{"formula": "amorphous In-Ga-Zn-O (In:Ga:Zn = 2:1:1)", "case": "O atom (bonded to 1 In, 1 Ga and 1 Zn; 3.48 Å from the defect) at interstitial H (charge +1; as a hydroxyl; nearest metals Zn at 2.5 Å, In at 2.7 Å, In at 2.8 Å, In at 3.2 Å and In at 3.2 Å)", "xc": "r²SCAN", "remark": "not checked against measurements; a learned potential made the glass; without the cell's charged background, about 0.2 eV higher per unit of positive charge; with the core hole its sign may differ", "initial-state O 1s binding-energy shift (relative to its element's mean in the defect-free film) [eV]": -0.12, "initial-state O 1s binding-energy shift (relative to the same atom without the defect) [eV]": 0.21}